With r2SCAN+rVV10, we obtain for the band of the Si-O stretch of O bonded to Hf and Si (one mode per cell) at the reacting site after the step O-H* + O-Hf(OMe)3* → (O)2Hf(OMe)2* + MeOH (earlier: Hf(OMe)4 monomer binds at O-H and loses OMe as MeOH) on a-SiO2 terminated by OH at an areal density of 4.1 nm⁻² (lateral cell size 1.5 nm²) (remark: such values missed their lab check in r2SCAN+rVV10; one small patch, and a learned potential made the glass; the product may have lower forms) a harmonic wavenumber of 1035 cm-1 and a harmonic wavenumber with D in place of H of 1037 cm-1.